{"compound": "[VO2(OH)2]- (solvent: water)", "system": "tetrahedral, spin multiplicity 1", "method": "B3LYP-D4/C-PCM with no outer waters", "shortest bond length from V to oxo [Å]": 1.628, "longest bond length from V to oxo [Å]": 1.633, "bond length from V to hydroxide [Å]": 1.829}